gas-phase reaction GeH(NMe2)3 → GeH(NMe2)2 + NMe2 | ωB97M(2)//PBE0-D3(BJ) (remark: not checked against measurements) | bond dissociation enthalpy at 298 K: 316.3 kJ/mol
gas-phase reaction Cu(hfac)(NMe3) → Cu(hfac) + NMe3, hfac: hexafluoroacetylacetonato | CCSD(T)//PBE0-D3(BJ) | bond dissociation enthalpy at 298 K: 165.1 kJ/mol